[HSE06] tetragonal CaWO4 (I4_1/a), Y substitutional on Ca (Y_Ca), 12.5% Y-doped: theoretical max. energy gap near E_F = 4.675 eV, theoretical E_LUMO − E_HOMO = 0.000 eV, net magnetic moment of the simulation cell (spin only) = 1 μ_B, maximum local spin moment = 0.353 μ_B
[r2SCAN+rVV10] SrBi2O4 (C2/m), Sc substituting for Bi (site 1 of 2), 1 in 8: theoretical max. energy gap near E_F = 2.776 eV, theoretical E_LUMO − E_HOMO = 2.776 eV
[HSE06] orthorhombic GaAl2P2Sb (Imm2): theoretical max. energy gap near E_F = 1.458 eV, theoretical E_LUMO − E_HOMO = 1.458 eV
[r2SCAN+rVV10] Sr4GeTeI2 (P2/m), neutral I interstitial, 32-atom cell: theoretical max. energy gap near E_F = 0.575 eV, theoretical E_LUMO − E_HOMO = 0.000 eV
[r2SCAN] triclinic HgZn5Se6 (P1), neutral vacancy on the Zn sublattice (V_Zn) (site 1 of 5), 24 atoms/cell: theoretical max. energy gap near E_F = 1.369 eV, theoretical E_LUMO − E_HOMO = 0.000 eV
[PBEsol] rhombohedral Cs2RbK2CuSb2 (R-3m), Ba substitutional on Rb (Ba_Rb), 1 of 4 replaced: theoretical max. energy gap near E_F = 0.999 eV, theoretical E_LUMO − E_HOMO = 0.000 eV
[LAK] orthorhombic SnSi7Ge8 (Amm2): theoretical max. energy gap near E_F = 0.987 eV, theoretical E_LUMO − E_HOMO = 0.987 eV
[r2SCAN+D3(BJ)-ATM] orthorhombic ScTaO4 (Pmn2_1), F substitutional on O (F_O) (site 2 of 4), 1 of 16 replaced: theoretical max. energy gap near E_F = 4.618 eV, theoretical E_LUMO − E_HOMO = 0.000 eV